| formula | space group | method | structural energy difference relative to the C2/m form [meV/atom] |
|---|---|---|---|
| ordered Hf0.5Zr0.5O2 | Cmmm | MACE-MPA-0+D3(BJ) (machine-learned potential) | -4.32 |